Calculated properties

Within DFT-r2SCAN, K4PtO4 (I4/m) is found to have a total DOS at the Fermi energy calculated with SOC of 0.41 per eV per atom and a cohesive energy with SOC of 3.49 eV atom⁻¹.

Within DFT-r2SCAN, Ba2PtGaAl2 (P4mm) is found to have a total DOS at the Fermi energy calculated with SOC of 0.42 per eV per atom.